{"formula": "the reaction CCHCHCHC* → CCHCHCC* + H* on Al/Ir-terminated IrAl(110)", "xc": "rev-vdW-DF2", "C-H bond length in the transition state (breaking bond) [Å]": 1.36, "magnitude of the imaginary frequency at the transition state in the rigid-slab approximation [cm-1]": 676, "net QTAIM charge on the adsorbate in the transition state [e]": -1.51, "ZPVE correction to the forward barrier height [eV]": -0.17}
{"formula": "silicon-I", "case": "Sc(i), net spin 2 μB at charge +1 and 3 μB at charge 0", "xc": "DD-r2SCAN", "remark": "the spin is unsure; such values missed their lab check", "vertical PL energy, conduction band electron captured by the defect at q = +1 [eV]": 0.22, "vertical excitation energy from the defect level to the CBM, initial charge state 0 [eV]": 0.33, "photon energy of vertical emission on hole capture at charge 0, if radiative [eV]": 0.82, "vertical excitation energy from the VBM to the defect level, initial charge state +1 [eV]": 0.92}
{"formula": "SO2 adsorbed on β-Si3N4(0001) with 6.0 NH2 and 6.0 NH per nm²", "case": "coverage 0.67 per nm², intact", "xc": "RPBE-D3//r2SCAN+rVV10", "remark": "not checked against measurements", "adsorption energy, negative when adsorption is favourable [eV]": -0.66}
{"formula": "a-InGaZnO4 at a low density of 5.53 g/cm³", "case": "O atom (bonded to 2 In, 1 Ga and 1 Zn; 3.87 Å from the defect) at interstitial H (charge -1; as H on metal; nearest metals In at 1.9 Å, In at 2.0 Å, In at 3.6 Å, In at 3.7 Å and In at 3.7 Å)", "xc": "r2SCAN", "remark": "not checked against measurements; a learned potential made the glass; usually not the lowest form at this charge; without the cell's charged background, about 0.2 eV higher per unit of positive charge; with the core hole its sign may differ", "O 1s binding energy shift in the initial-state approximation, relative to the O mean in the pristine film [eV]": -0.87, "initial-state chemical shift of the O 1s XPS binding energy from the same atom's defect-free value [eV]": -0.14}